Calculated properties

CdSe (space group Fm-3m), temperature: 300 / PET-MAD, anharmonic (SCPH), static frequency at 300 K, on a structure that the potential relaxed and DFT didn't / static frequency of the lowest-lying zone-centre optic mode at room temperature by SCPH with a machine-learning interatomic potential: 83 cm⁻¹
rhombohedral YBi$_3$O$_6$ (space group R$\bar{3}$), temperature: 300 / PET-MAD, anharmonic (SCPH), static frequency at 300 K, on a structure that the potential relaxed and DFT didn't / static frequency of the lowest-lying zone-centre optic mode at room temperature by SCPH with a machine-learning interatomic potential: 43 cm⁻¹
Ca2Ge (space group Pnma), temperature: 300 / PET-OMAD, anharmonic (SCPH), static frequency at 300 K, on a structure that the potential relaxed and DFT didn't / static frequency of the lowest-lying zone-centre optic mode at room temperature by SCPH with a machine-learning interatomic potential: 74 cm⁻¹